SiGe (#8), neutral vacancy on the germanium sublattice (site 5 of 6), 36-atom cell by revPBE (remark: doubtful) → net spin magnetization integrated over the cell 0.204 μB, maximum atom-resolved spin moment 0.043 μB
MoTe₄Br (#2), 2D sheet, 1 layer by r2SCAN+rVV10 → cleavage energy Ecl 0.3 J m-2